Computed values

HSEsol predicts that Li2BaMgAsPO8 in P3 (remark: doubtful: it includes the strain energy of another functional's geometry) has an enthalpy of mixing ΔH_mix from the P-3 end members Li2BaMgP2O8 and Li2BaMgAs2O8 of 5.607 meV per atom.